DFT results

Within B2GP-PLYP-D3(BJ)//ωB97X-D3(BJ), the gas-phase ion-pair formation e⁻ + La(iPrCp)2 → La(iPrCp)⁺ (rearranged) + iPrCp⁻ + e⁻ (remark: not checked against measurements) is found to have a reaction threshold energy from thermochemistry at 0 K of 7.25 eV.